compound & space group & method & refractive index at long wavelengths & electronic permittivity & refractive index at 589 nm & Abbe number & onset of direct absorption at 1 per μm [eV] & calculated onset above band gap [eV] \\
\hline
cubic AcLiFr$_2$Br$_6$ & Fm-3m & r2SCAN+rVV10 shifted to the HSE06 gap & 1.79 & 3.22 & 1.83 & 34 & 5.65 & 0.28 \\